Within BEEF-vdW, on RPBE's structures, a (100)-oriented In3 Ni2 Sr3 surface (C2/m) is found to have an adsorption energy of H by BEEF-vdW of -0.28 eV, an adsorption energy of O by BEEF-vdW of -1.50 eV and an adsorption energy of H less that of O by BEEF-vdW of 1.23 eV.

a (100)-oriented Pd1 Si1 surface (P2₁3) was studied in BEEF-vdW, on RPBE's structures, where its adsorption energy of H by BEEF-vdW equals -0.19 eV, its adsorption energy of CO by BEEF-vdW equals -0.57 eV and its adsorption energy of H less that of CO by BEEF-vdW equals 0.38 eV.

a (0001)-oriented Fe6 Ge6 Na1 surface (P6/mmm) (slab: large) was studied in BEEF-vdW, on RPBE's structures, where its adsorption energy of H by BEEF-vdW equals -0.54 eV, its adsorption energy of N by BEEF-vdW equals 0.01 eV and its adsorption energy of H less that of N by BEEF-vdW equals -0.55 eV.

Within BEEF-vdW, on RPBE's structures, a (001)-oriented Pt1 Sc2 Si3 surface (P2₁/m) (slab: large) is found to have an adsorption energy of H by BEEF-vdW of -0.19 eV, an adsorption energy of CH3 by BEEF-vdW of 0.22 eV and an adsorption energy of H less that of CH3 by BEEF-vdW of -0.41 eV.

Within BEEF-vdW, on RPBE's structures, the (0001) surface of Rh3Pb2S2 (R-3m) is found to have an adsorption energy of H by BEEF-vdW of -0.10 eV, an adsorption energy of S by BEEF-vdW of -0.86 eV and an adsorption energy of H less that of S by BEEF-vdW of 0.76 eV.

The (110) surface of Mg2Zr2Ag (I4/mmm) was studied in BEEF-vdW, on RPBE's structures, where its adsorption energy of H by BEEF-vdW equals -0.79 eV.

Within BEEF-vdW, on RPBE's structures, a (001)-oriented Be2 Ga1 Ti2 surface (P4/mbm) (slab: large) is found to have an adsorption energy of H by BEEF-vdW of -1.23 eV, an adsorption energy of CO by BEEF-vdW of -3.55 eV and an adsorption energy of H less that of CO by BEEF-vdW of 2.31 eV.

The (11-21) surface of C40 VSi2 (P6422) was studied in BEEF-vdW, on RPBE's structures, where its adsorption energy of H by BEEF-vdW equals -0.09 eV, its adsorption energy of CH3 by BEEF-vdW equals 0.41 eV and its adsorption energy of H less that of CH3 by BEEF-vdW equals -0.50 eV.

The (011) surface of Zr6C2O (Pnnm) was studied in BEEF-vdW, on RPBE's structures, where its adsorption energy of H by BEEF-vdW equals -1.02 eV.

Within BEEF-vdW, on RPBE's structures, a (01-12)-oriented N2 Ti3 surface (R-3c) is found to have an adsorption energy of H by BEEF-vdW of -0.98 eV.

a (301)-oriented Co1 Pt8 surface (I4/mmm) was studied in BEEF-vdW, on RPBE's structures, where its adsorption energy of H by BEEF-vdW equals -0.27 eV, its adsorption energy of S by BEEF-vdW equals -1.64 eV and its adsorption energy of H less that of S by BEEF-vdW equals 1.37 eV.

a (010)-oriented C1 N2 Ti3 surface (Immm) was studied in BEEF-vdW, on RPBE's structures, where its adsorption energy of H by BEEF-vdW equals 0.22 eV.

The (001) surface of HfNiBi (Pmma) was studied in BEEF-vdW, on RPBE's structures, where its adsorption energy of H by BEEF-vdW equals 0.54 eV, its adsorption energy of Cl by BEEF-vdW equals 0.02 eV and its adsorption energy of H less that of Cl by BEEF-vdW equals 0.53 eV.

Within BEEF-vdW, on RPBE's structures, the (0001) surface of hcp Y (P63/mmc) is found to have an adsorption energy of H by BEEF-vdW of -1.01 eV, an adsorption energy of CO by BEEF-vdW of -2.77 eV and an adsorption energy of H less that of CO by BEEF-vdW of 1.76 eV.

Within BEEF-vdW, on RPBE's structures, the (0001) surface of Hf4C3As (P63/mmc) is found to have an adsorption energy of H by BEEF-vdW of -1.06 eV.

a (111)-oriented beta1-Ni₃Si surface was studied in BEEF-vdW, on RPBE's structures, where its adsorption energy of H by BEEF-vdW equals -0.73 eV, its adsorption energy of S by BEEF-vdW equals -1.71 eV and its adsorption energy of H less that of S by BEEF-vdW equals 0.99 eV.